Calculated properties

Crystal; Space group; Case; Theory; Remark; Result
chromium trioxide (CrO₃); Ama2; under uniaxial strain of +1% in the [100] direction; PBE+D3(BJ); doubtful; direction-averaged hole mass m_h (harmonic mean) 2.501 m_0
AlB₃Sb₄; P-43m; -; B3PW91; -; calculated smallest direct gap 1.009 eV
LuO₆ScY₂; P3m1; -; DFT (PBE); -; direction-averaged hole mass m_h (harmonic mean) 0.904 m_0
CSi₃; P3m1; -; GFN1-xTB (tight binding); -; mean atomic volume 16.3 Å³ per atom
double perovskite strontium copper tungstate; -; under uniaxial strain of +1.5% in the [100] direction; SevenNet-0 (machine-learned potential); -; "strain-induced change in total energy 1.198 meV atom⁻¹; uniaxial tensile stress (negative in compression) 1.949 GPa"
AlAs₂Ga₂P; I-4m2; (001)-plane biaxial strain: +2%; DFT (PBE); -; mean atomic volume 23.2 Å³ per atom
MoW; Cmmm; (001)-plane biaxial strain: -3.6%; DFT (PBE); -; "maximum first-shell Mo–neighbour separation r_max 2.773 Å; lattice strain perpendicular to the (001) planes 3.318 %"
MoW₂; Fmmm; -; DFT (PBEsol); -; "DOS within ~0.2 eV of E_F 0.494 states/eV per atom; Fermi-surface average of v_F 7.799 10⁵ m/s"